DFT results

CrPS4 (P-1) by DFT-HSE06 → computed minimum direct energy gap 2.62 eV [experimental value: CrPS4 (C2): optical gap = 2.0 eV (few-layer flake, direct-type Tauc plot, charge-transfer edge, differential reflectance Tauc plot)]
Y3Rh2Sn4 (C2/m) by DFT-r2SCAN → atomic volume 23.5 Å^3/atom